First-principles data

subsurface interstitial F under the Si-terminated hexagonal MoSi2(10-11) surface (weakest-bound F at 9.8 atoms/nm² (7/cell), most stable site at 2.15–4.3 Å depth, others still adsorbed) was studied in rev-vdW-DF2 (remark: metastable, as a structure with a displaced host atom lies lower), where its maximum displacement of a substrate atom due to all F atoms in the supercell equals 1.34 Å and its total host strain energy E_strain from all F atoms in the cell equals 5.63 eV. subsurface O_i in Ru(10-11) (O coverage of 1.5 atoms/nm², most favorable site 2.15 to 4.3 Å beneath the surface) was studied in rev-vdW-DF2, where its maximal displacement magnitude among host atoms equals 0.39 Å and its strain energy in the host matrix equals 2.00 eV.